First-principles data

Within CCSD(T)//ωB97X-D3(BJ), the gas-phase silylation In(CH3)3 + SiH2Cl2 → In(SiHCl2)(CH3)2 + CH4 (remark: not checked against measurements; its basis overbinds saddles with such heavy atoms, so the barrier is probably too low) is found to have an enthalpy barrier at 298 K with respect to the free reactants on the singlet potential energy surface of 140.6 kJ mol⁻¹.
Within ωB97M-V//PBE0-D3(BJ), the gas-phase reaction ZnCl(OtBu) → ZnCl(OH) + Me2C=CH2 (remark: not checked against measurements) is found to have an enthalpy of activation at 298 K (one step) of 244.0 kJ mol⁻¹, a one-step Gibbs energy of the transition state relative to the reactants at 298 K and 1 bar of 241 kJ mol⁻¹, a one-step Gibbs energy of the transition state relative to the reactants at 500 K and 1 bar of 239 kJ mol⁻¹ and a one-step Gibbs energy of the transition state relative to the reactants at 700 K and 1 bar of 237 kJ mol⁻¹.